Calculated properties

[CCSD(T)//PBE0-D3(BJ)] the gas-phase reaction InH2(NHtBu) → InH + tBuNH2 (remark: not checked against measurements): ΔH(298 K) of reaction = 17.1 kJ/mol